compound  space group  system  functional  result
VSi5C6  P3m1  -  PET-OMat-S (machine-learned potential)  lowest optical-branch frequency at the BZ center (negative for an imaginary mode) 100.4 cm⁻¹
Cd2Zn2S3Te  R3m  -2% biaxial strain in the (0001) plane  PBEsol  lowest optical-branch frequency at the BZ center (negative for an imaginary mode) 20.28 cm⁻¹
BaHBrCl  Pm  +1% biaxial strain in the (001) plane, other dimensions held  PBEsol  lowest optical-branch frequency at the BZ center (negative for an imaginary mode) 43.98 cm⁻¹; average high-frequency dielectric constant 3.283; polarization-averaged long-wavelength refractive index 1.812
SnSb2Te4  R-3m  ε_biax = +2.4% in the (0001) plane  r2SCAN+rVV10  lowest optical-branch frequency at the BZ center (negative for an imaginary mode) 20.19 cm⁻¹
WNb2Al  P4/mmm  -  PET-OMAD-S (machine-learned potential)  lowest optical-branch frequency at the BZ center (negative for an imaginary mode) 154.5 cm⁻¹
RhCu2In  P4/mmm  +2.4% uniaxial strain parallel to [001]  HSE06  lowest optical-branch frequency at the BZ center (negative for an imaginary mode) 118.1 cm⁻¹
Ru2Al3  I4/mmm  +1% uniaxial strain parallel to [100]  HSE06  lowest optical-branch frequency at the BZ center (negative for an imaginary mode) 147.5 cm⁻¹
TiCu4Al  F-43m  -  PET-MAD-S 1.6 (machine-learned potential)  lowest optical-branch frequency at the BZ center (negative for an imaginary mode) 96.68 cm⁻¹